Simulation summary

formula, case, functional, remark, isotropic ¹⁷O hyperfine coupling a [MHz], axial ¹⁷O hyperfine coupling b (A∥ = a + 2b) [MHz], quadrupole coupling eQVzz/h of ¹⁷O [MHz], net spin on the atom (in its Voronoi cell) [electrons]
rutile GeO2, "substitutional Al on the Ge site adjacent to substitutional Ga on the Ge site, charge 0, spin 1, about Cs symmetry, nucleus: O with 2 Ge at 1.85 to 1.89 Å and 1 Al at 1.89 Å, 2.68 Å from the atom with the most spin, mean of 2 alike", PBEsol on HSE06 geometries, not a gapped ground state in this method, -1.28, -3.86, 5.53, 0.055